Simulation summary

Q: What does HISS give for F-doped amorphous In-Zn-O (one F_O, In:Zn = 1:3) (O site with initial bond lengths O–Zn 1.93, 1.96, 2.19 Å and O–In 2.17 Å, Fermi level at the CBM, chemical potentials from ½F2 and ½O2) (remark: a learned potential made the glass; not checked against measurements; one site in one model)?
A: The E_form, charge state +1 is -0.81 eV and the E_form, charge state -1 is 0.55 eV.